First-principles data

Crystal	Space group	Case	Theory	Remark	Result
tetragonal rutile stannic oxide	-	substitutional Al impurity at the Sn site, net spin moment: 1 μB for charge 0, 0 μB for charge -1	HSE06	the carrier changes its orbital on the way; from an extrapolated curve; such barriers missed their lab check, and real ones can be far lower	Marcus electron-capture barrier, q = 0 0.19 eV; classical hole capture barrier at charge -1 from the configuration coordinate diagram 0.02 eV; Marcus hole-capture barrier, q = -1 0.03 eV
amorphous In-Ga-Zn oxide (In:Ga:Zn = 3:1:2)	-	O atom (bonded to 3 In and 1 Zn; 2.70 Å from the defect) at an O vacancy with one H 2.3 Å away (charge -1; as H on metal; the missing O was bonded to 3 In and 1 Ga; the metals nearest to the vacant site are Ga at 1.8 Å, In at 2.1 Å, In at 2.3 Å, In at 2.7 Å and Zn at 3.0 Å)	LAK on r2SCAN geometries	such values missed their lab check; a learned potential made the glass; the structure isn't a minimum in HSE06; it may ionize in a larger cell; metals trap two of the electrons, and in HSE06 such forms are almost never as stable as charge +1	¹⁷O QCC (C_Q) 1.62 MHz
low-density amorphous structure of InGaZnO<sub>4</sub> at 5.24 grams per cubic centimetre	-	Ga atom (neighbours O at 1.80, 1.84, 1.85 and 1.86 Å; nearest metal In at 2.97 Å; 4.5 Å from the defect) at an O vacancy holding one H (charge 0; as H on metal; the missing O was bonded to 2 Ga and 1 Zn; nearest metals Zn at 1.6 Å, Ga at 1.9 Å, Ga at 2.7 Å, Zn at 2.8 Å and Zn at 3.6 Å)	LAK on r2SCAN geometries	a learned potential made the glass; this form is never the stable one in HSE06	local s spin magnetization inside the PAW sphere 0.003 electrons; spin-up minus spin-down p occupancy of the atom's PAW sphere 0.003 electrons; d contribution to the atomic spin moment inside the PAW sphere 0.001 electrons
α-cristobalite SiO<sub>2</sub>(101) slab bearing 4.9 single silanols (≡Si-OH) per square nanometer of surface	-	band of the wag of CH2 bonded to C and O (the lower in wavenumber of 2 such; one mode per cell) at the reacting site after the step O-HfCl3* + glycol → O-HfCl2(OCH2CH2OH)* + HCl (earlier: HfCl4 binds at O-H and loses Cl as HCl), 1.6 nm² supercell	rev-vdW-DF2	such values missed their lab check in r2SCAN+rVV10; the product may have lower forms	harmonic frequency ω 1337 1/cm
monoclinic HfO2	P21/c	N on O's site next to Ta on Hf's site, on the O site with 4 Hf neighbours at a mean 2.20 Å, net spin 1 μB at charge +1 and 0 μB at charge 0, in a metastable form at charge +1	r2SCAN	one charge is never the lowest (negative U); the host also self-traps holes; from an extrapolated curve; such barriers missed their lab check, and real ones can be far lower	classical hole capture barrier at charge 0 from the configuration coordinate diagram 0.06 eV; Marcus hole-capture barrier, q = 0 0.07 eV
c-indium sesquioxide	-	defect pair of a substitutional Zn impurity at the In site and H in an interstitial position, indium site having 6 oxygen neighbours, mean distance 2.19 Å, excess of spin-up over spin-down worth 1 μB at charge +1 and 0 μB at charge 0, charge +1 relaxed to a metastable form	HISS	such values missed their lab check	spectral width of the emission at T = 0 K (e⁻ capture, initial q = +1) 0.54 eV
interstitial H in a non-crystalline In-Ga-Mg mixed oxide (In:Ga:Mg = 1:1:1 by moles of metal)	-	sample #6, 154 atoms	HSE06 + transition-state theory with r2SCAN prefactors	a learned potential made the glass; the activation energy is too high, to judge by measurements on In-Ga-Zn oxides	common logarithm of the defect's diffusion coefficient in cm² s⁻¹, charge state +1, 100 °C -17.8; common logarithm of the defect's diffusion coefficient in cm² s⁻¹, charge state +1, 200 °C -14.3; common logarithm of the defect's diffusion coefficient in cm² s⁻¹, charge state +1, 300 °C -12.0; common logarithm of the defect's diffusion coefficient in cm² s⁻¹, charge state +1, 400 °C -10.4
regular C-C bond with added H and OH near the interface of SiO2 on the polar faces of 4H-SiC (model 4)	-	depth 1.1 Å in the 4H-SiC, SiO<sub>2</sub> on Si-face (0001), interface 1	HSE06	one site in one model; a lower structure may be missing; the defect moves or rebonds away from this site; its depth differs with its charge; not checked against measurements	binding energy (positive if bound) relative to a free H atom and a free OH radical (charge -2 before and after) 6.10 eV; binding energy (positive if bound) relative to a free H atom and a free OH radical (Fermi level at the CBM of 4H-SiC) 4.31 eV
elemental silicon	-	defect pair of substitutional S and substitutional Zn, net spin moment: 1 μB for charge +1, 0 μB for charge 0	HSE06	-	transition level ε(+/0) measured from the VBM 0.03 eV; transition level ε(+/0) measured down from the CBM 1.11 eV
reaction SiH3CH3* → CH3* + SiH3* on Si-terminated tetragonal MoSi2(112) precovered with 3.6 (Cp) per nm²	-	1.65 nm² surface supercell	RPBE//rev-vdW-DF2	not checked against measurements; the layer rearranges into a higher form than its reference, and a lower one may exist; the search may have missed a lower arrangement of the layer	reaction energy E<sub>rxn</sub>, non-interacting separate adsorbates 0.66 eV
ordered Mg<sub>0.25</sub>Zn<sub>0.75</sub>Se	P-43m	substitutional Ca impurity at the Zn site, atomically ordered alloy	DD-RSH-CAM	a charge may not be stable; a further charge may be stable	maximum stable charge state 2 e; minimum stable charge q<sub>min</sub> 0.00 e
a Ga dangling bond (backed by three As) near the interface of Al2O3 on In0.5Ga0.5As(110)	-	1.2 Å into the In0.5Ga0.5As from interface 1, the upper (110) face of In0.5Ga0.5As against Al2O3, total charge 0, reaction: Ga• + H2 → Ga-H + H	HSE06 + transition-state theory with a kT/h prefactor	one path at one site in one model; the released atom ends up bonded, not free; not checked against measurements	lg(k<sub>f</sub>/s⁻¹), ZPE-corrected, at 125 °C 5.7; lg(k<sub>f</sub>/s⁻¹), ZPE-corrected, at 400 °C 8.9